Calculated properties

crystal; symmetry; system; theory; remark; result
a-HfO2 (6.7 OH/nm²); -; "reaction [C4H9S]* + Hf(MeCp)2Me2 → Me* + [C4H9S]Hf(MeCp)2Me (Hf(MeCp)2Me2 = dimethylbis(methylcyclopentadienyl)hafnium) at a full inhibitor layer of butanethiol (bound by BuSH + OH* → C4H9S* + H2O; 3.3 per nm²), 1.19 nm² cell, gas at 10 Pa"; transition-state theory on optB88-vdW//r²SCAN+rVV10; "not checked against measurements; an unconfirmed saddle; in the adsorbed product the ligand only bridges to the surface; one patch of a glass that a learned potential made; the separated products may be too high; with estimated vibrations"; "base-10 logarithm of the per-site net rate in s⁻¹ at 150 °C, assuming no competing reactions -9.2; base-10 logarithm of the per-site net rate in s⁻¹ at 250 °C, assuming no competing reactions -8.1; base-10 logarithm of the per-site net rate in s⁻¹ at 350 °C, assuming no competing reactions -7.4"
one Pt atom on suspended single-layer 1H-MoS2 with one O substituting for S on the upper side; -; at the transition state for passing through; r²SCAN+rVV10; -; "minimum Pt–Mo distance 2.40 angstrom; E_def(sheet) 7.17 eV"
reaction [Ti(OH)3(H2O)3]⁺(aq) ⇌ [Ti(OH)4(H2O)2](aq) + H⁺(aq); -; -; PBE0-D3(BJ)/SMD//B3LYP-D4 with no outer waters and a literature proton hydration energy; "the same calculation in ωB97M-V/SMD missed its lab check; the method's mean absolute error on like measurements is 4.1 log units"; −log₁₀ Ka (T = 25 °C) 5.0
bare TiN(100) surface; -; ordered monolayer of the thiol C8H18S (R-SH → RS* + ½ H2, R = octyl), 4.48 molecules per nm², 2 per cell; BEEF-vdW on rev-vdW-DF2 geometries; "this kind of calculation missed its lab check; such changes were mostly too negative"; WF shift vs. uncoated substrate 1.02 eV
unsupported (112) nanosheet comprising 8 cationic layers of t-ZrO2 (P42/nmc); -; indexed on a 3.6 × 3.6 × 5.2 Å cell, at -1.5% biaxial strain, bare; one-shot HSE06 on r²SCAN+rVV10 orbitals and geometries; "this method missed its lab check; the k-mesh can miss a band edge"; ionisation energy I from bulk Ev (mean of top and bottom faces) 7.85 eV
amorphous indium gallium zinc oxide with an atomic ratio of In:Ga:Zn = 1:2:1; -; "Ga atom (neighbours O at 1.83, 1.87, 1.99 and 2.12 Å; H at 1.65 Å; nearest metal Zn at 2.72 Å; 1.65 Å from the defect) at interstitial H (charge -1; as H on metal; nearest metals Ga at 1.7 Å, In at 2.1 Å, In at 2.4 Å, Zn at 2.8 Å and In at 3.0 Å)"; LAK ΔSCF on r²SCAN geometries; "not checked against measurements; a learned potential made the glass; usually not the lowest form at this charge; includes a lasting rearrangement of the glass; without the cell's charged background, about 0.2 eV higher per unit of positive charge"; XPS chemical shift ΔEb of the Ga 2p level relative to its mean in the defect-free film -0.35 eV
dissociation of an isolated ReOF3 molecule into ReF3 and O⁻ upon capture of a free electron; -; -; B2GP-PLYP-D3(BJ)//ωB97X-D3(BJ); not checked against measurements; Eth (thermochemical, 0 K) 4.97 eV
beta-gallium(III) oxide; C2/m, no. 12; silicon on the oxygen site, on the 4i site with 3 Ga neighbours at a mean 1.87 Å; HSE06 hybrid DFT; -; "d_min(Si–O), q = +4 1.66 angstrom; Δr(Si) from the lattice site, q = +4 2.46 angstrom; d_min(Si–O), q = +2 1.70 angstrom; Δr(Si) from the lattice site, q = +2 1.68 angstrom; d_min(Si–O), q = 0 1.79 angstrom; Δr(Si) from the lattice site, q = 0 0.67 angstrom"